{"formula": "Sn2NbTiBa4O12", "sg": "I4/mmm", "xc": "RPBE", "remark": "doubtful: it includes the strain energy of another functional's geometry", "energy of mixing ΔE_mix (reference states: Ba2TiSnO6 and Ba2NbSnO6, both in space group P4/mmm) [meV atom⁻¹]": -11.15}